According to DFT-HSE06, AlGaSe3 (space group Cc, #9) has a calculated electronic band gap of 2.43 eV. At the DFT-r2SCAN level, Be3Ir (space group P63/mmc, #194) shows a calculated electronic band gap of 0.00 eV. According to DFT-HSE06, Br8CdTl2 (space group P-3, #147) has a calculated electronic band gap of 1.99 eV. According to DFT-HSE06, BaFe2As2 (space group I4/mmm) has a calculated electronic band gap of 0.34 eV. Measurements on BaFe2As2 (phase not stated) find a band gap of 0 eV (a metal, no gap). According to HSE06+D3, ClISn (space group Pnma, #62) has a calculated electronic band gap of 3.03 eV. According to GW (G0W0@r²SCAN), scandium aluminate perovskite has a calculated electronic band gap of 7.68 eV. At the r²SCAN+rVV10 level, MgInGaS4 (space group R3m) shows a calculated electronic band gap of 1.44 eV. According to r²SCAN+rVV10, H2LiNSr2 (space group Pnma, #62) has a calculated electronic band gap of 1.77 eV. At the DFT-HSE06 level, barium perrhenate (space group I-4, #82) shows a calculated electronic band gap of 5.54 eV. According to DFT-HSE06, Cs2PbGeCl6 (space group Pc) has a calculated electronic band gap of 2.71 eV. At the DFT-r2SCAN level, B2BaH8 (space group R-3, #148) shows a calculated electronic band gap of 5.49 eV. According to DFT-HSE06, BMo2Se4Te (space group P-3m1, #164) has a calculated electronic band gap of 0.31 eV.